DFT results

- InGaZnO₄ with an amorphous structure, Zn atom (bonded to 4 O; 2.50 Å from the defect) at interstitial H (charge +1; as a hydroxyl; nearest metals In at 2.5 Å, Ga at 2.5 Å, Zn at 2.5 Å, In at 2.5 Å and In at 3.0 Å): r2SCAN (remark: such values missed their lab check; a learned potential made the glass; the sign means little, as η is near 1) ⁶⁷Zn NMR quadrupolar coupling parameter C_Q -23.5 MHz, quadrupole asymmetry parameter η 0.97